When trigonal intermetallic Ni3Au2CuSn6 (space group P-31m, trigonal) is calculated with PBEsol, the D(E) averaged from about 0.4 eV below to about 0.4 eV above E_F is 0.425 states/eV per atom. We ran r2SCAN on a substitutional sulfur impurity at the selenium site in monoclinic Cu2HgSnSe2Te2 (space group C2, monoclinic) (1/8 substitution) and found that its D(E) averaged from about 0.4 eV below to about 0.4 eV above E_F is 0.127 states/eV per atom.